First-principles data

1. tetragonal La5Pd2Au (I4/mcm), neutral palladium vacancy defect (Vac_{Pd}), 32 atoms per supercell: MS-B86bl density of states within about 0.4 eV of the Fermi energy 1.132 states/eV per atom
2. Ti4GaC3 MAX phase, nitrogen dopant on a carbon site (N_{C}) (site 2 of 2), 16.7% N-doped: vdW-DF-cx density of states within about 0.4 eV of the Fermi energy 0.322 states/eV per atom